Be2AlGaSi2As6 [P1]
functional: HSE06
theoretical smallest direct gap: 1.990 eV
hole mass (harmonic mean over directions): 0.283 m_e

RuFe2ZnC [P4/mmm], uniaxial [001] strain of +1.2%
functional: WC
density of states within about 0.2 eV of the Fermi level: 0.623 states/eV per atom
spin polarisation near the Fermi level: -58.32 %
largest spin moment on one atom: 1.760 μB
energy relative to the unstrained cell: 2.128 meV/atom
uniaxial stress, positive in tension: 5.416 GPa

Au5Zn4Al [P4/mmm]
functional: PBEsol
formation energy: -0.25 eV per atom

Rb2SnCl4I2 [I4/mmm]
functional: PBEsol
theoretical smallest direct gap: 1.169 eV

Pd6CoAl2 [Fmmm]
functional: MACE-MPA-0 (machine-learned potential)
remark: not the ground state
bulk modulus: 153 GPa

Re5Ga [Cmmm]
functional: MS-B86bl
density of states within about 0.2 eV of the Fermi level: 0.941 states/eV per atom

FePd2Rh [I-4m2]
functional: PBEsol
net magnetic moment: 0.94 μB per atom

Y2ScInN4 [I-4m2]
functional: PET-MAD-S 1.6 (machine-learned potential)
elastic constant C44: 114.5 GPa
Poisson's ratio (Hill average): 0.234
longitudinal speed of sound in a polycrystal: 7.299 km/s
transverse speed of sound in a polycrystal: 4.301 km/s
elastic Debye temperature: 597.4 K

β-TaNO [P2_1/c]
functional: HSE06
shortest distance from Ta to its first shell of neighbours: 2.008 Å
longest distance from Ta to its first shell of neighbours: 2.161 Å

NbZnCd2In3 [C2/m]
functional: r²SCAN
mean distance from the Nb site to its 12 nearest neighbours: 3.002 Å

Zn5Ir6Al [Immm], uniaxial [100] strain of -2%
functional: r²SCAN
lattice constant a: 4.155 Å
lattice constant b: 6.081 Å
lattice constant c: 12.73 Å
density: 15.56 g/cm³
mean distance to the nearest neighbour: 2.570 Å
shortest distance from Ir to its first shell of neighbours: 2.560 Å

CoNiAgAl3 [P4mm]
functional: PBEsol+SOC
net magnetic moment: 0.08 μB per atom